[r2SCAN ΔSCF on r2SCAN+rVV10 geometries] hydroxylated monoclinic HfO2(-111), with 2.3 terminal OH and 2.3 bridging OH per nm², surface Hf atom (bonded to 6 O, and to N of the adsorbate; 1.7 Å below the adsorbate-free surface's top heavy atom; one of 2 alike) beside intact adsorbed Zr(NMe2)4, coverage 0.76 per nm² (remark: its lab check passed, but had no case like this; at best metastable, as a reacted form is lower; less sure for a transition metal in a compound): Hf 4f7/2 relative binding energy (substrate line set to zero) = -0.06 eV, initial-state component of the Hf 4f7/2 binding energy shift with respect to the substrate line = -0.02 eV, final-state component of the Hf 4f7/2 CLS (referenced to the substrate line) = -0.04 eV
[RPBE ΔSCF on r2SCAN+rVV10 geometries] Ru(0001), with a quarter layer of O in hcp hollows (2×2), Cl atom (bonded to Al; one of 2 alike) of intact adsorbed AlCl3, coverage 0.99 per nm² (remark: not checked against measurements): ΔEB(Cl 2p3/2) relative to Al-bonded Cl in AlCl3 gas with the surface's pre-adsorption work function added = -2.56 eV
[binary-encounter-Bethe (BEB) theory on Hartree-Fock orbitals with an ωB97M-V threshold] gaseous HfCp2Me2, name: bis(cyclopentadienyl)dimethylhafnium (remark: not checked against measurements; its ionization threshold is unsure; Hartree-Fock's electronic state may differ from DFT's): peak electron-impact total ionization cross section (TICS) = 31.6 Å², electron energy at the ionization cross section maximum = 72 eV
[r2SCAN with HSE06 band edges] ordered Ge0.25Si0.75 [No. 115], substitutional Ga impurity at the Si site, ordered alloy, Wyckoff position 2g with 2 Si and 2 Ge neighbors at an average distance of 2.38 Å (remark: this method missed its lab check): highest stable defect charge state = 0.00 e, lowest charge state that is stable = -1 e